Computed values

Formula  Method  Ni-F distance in the transition state (breaking bond) [Å]  Magnitude of the transition state's imaginary frequency (rigid slab) [cm-1]  Net Bader charge on the adsorbate in the transition state [e]  Zero-point correction to the forward barrier [eV]
NiF₂* → NiF* + F* on the Ni/Si-terminated NiSi(010) surface (lattice parameters b < a < c)  rev-vdW-DF2  2.09  66  -1.15  -0.01